Computed values

| Compound | Space group | System | Functional | Remark | Result |
|---|---|---|---|---|---|
| AsSAt | P21/m | - | DFT-LDA | without LO-TO splitting | highest phonon wavenumber at q = 0 (without LO–TO splitting) 318 cm-1 |
| Ca2Rh2Hg | Immm | - | r2SCAN+SOC | - | ΔEf -0.48 eV per atom |
| BCu2InSe2Te2 | No. 1 | - | PET-OMAD-S (machine-learned potential) | - | lowest zone-center optical phonon frequency (negative if imaginary) 51.78 cm-1 |
| PtCoNi2Si2 | P4mm | on the lattice of PtPdNi2Si2 | HSE06 hybrid DFT | without LO-TO splitting | highest phonon wavenumber at q = 0 (without LO–TO splitting) 451 cm-1 |